tetragonal Zr2FeGaC (P4/mmm, No. 123) | PET-OMat-S (machine-learned potential) (remark: not the ground state; without LO-TO splitting) | highest Γ-point phonon frequency: 685 cm^-1